crystal & space group & method & net magnetic moment [μB/atom] & measured \\
\hline
orthorhombic SnF$_4$ & F222, #22 & PBE & 0.00 & - \\
rhombohedral MnFe$_2$O$_4$ & R3m, #160 & HSE06 & 0.71 & MnFe2O4 (spinel, Fd-3m): saturation moment per atom 0.714 μB \\
orthorhombic UCoSi & Pnma, #62 & r2SCAN & 0.47 & - \\
Li5CuS3 & P3m1 & r2SCAN & 0.00 & - \\
NaIr4B4 & P42/n & PBE & 0.00 & - \\
tetragonal Tl$_3$(BF$_4$)F$_2$ & P$\bar{4}$2$_1$m, #113 & r2SCAN & 0.00 & - \\
cubic Ba$_2$BiAt & Fd$\bar{3}$m, #227 & r²SCAN+rVV10 & 0.00 & - \\
rhombohedral CrTiO$_3$ & R3c, #161 & PBE & 0.40 & - \\